Simulation summary

We ran r2SCAN on a Zn atom (with a share of the trapped electrons; neighbours O at 1.96, 2.04 and 2.17 Å; nearest metal Zn at 2.48 Å; 4.04 Å from the defect) at interstitial H (charge -1; as a hydroxyl; nearest metals Zn at 2.5 Å, Zn at 2.6 Å, Zn at 2.6 Å, In at 2.7 Å and In at 2.7 Å) in amorphous In-Zn-O with In:Zn = 1:2 (remark: a learned potential made the glass; it may ionize in a larger cell; metals trap two of the electrons, and in HSE06 such forms are almost never as stable as charge +1; includes a lasting rearrangement of the glass) and found that its gain of s electrons in the atom's sphere (relative to the same atom without the defect) is 0.09.
We ran ωB97M-V/SMD//B3LYP-D4 on the second transition state in the aqueous cleavage of the Si-N bond of Si(OSiH3)3-NHSiH3 (a cluster model of silicon oxynitride) by HF2⁻ with NH4⁺ (3 further explicit waters, etchant at 1 mol/L, its parts already together, associative path; at this point: H transfer) and found that its Si-N Wiberg bond order (bond to the leaving group) is 0.63, its intrinsic atomic orbital charge on the central Si is 1.86 e and its intrinsic atomic orbital charge on the leaving N is -1.06 e.
We ran harmonic transition-state theory on r2SCAN+rVV10//rev-vdW-DF2 on H$_{2}$* dissociation to 2 H* on Ru(10-15) + 2.4 Me-amd/nm² (1.69 nm² cell, Me-amd: N,N'-dimethylacetamidinate) (remark: the same calculation in rev-vdW-DF2 missed its lab check on clean surfaces' barriers; an adsorbed state may be short-lived; it may split as it lands) and found that its log10 of the forward rate constant in s⁻¹ (200 °C) is 10.7, its log10 of the forward rate constant in s⁻¹ (300 °C) is 11.1 and its log10 of the forward rate constant in s⁻¹ (400 °C) is 11.4.
When a parallel bilayer of GaSe-type AlSe on GaSe with its upper layer shifted 5/12 of the cell's long diagonal from AbbA AbbA stacking (sites lettered from the bottom, anions in capitals, strained to a common lattice, AbbA BccB is at 1/3) is calculated with r2SCAN+rVV10 (remark: not checked against measurements), the energy relative to AbbA BccB stacking is 7.22 meV per unit cell, the interlayer spacing between the facing atomic planes is 3.403 Å and the electrostatic potential step (vacuum above minus below) is 26.5 mV.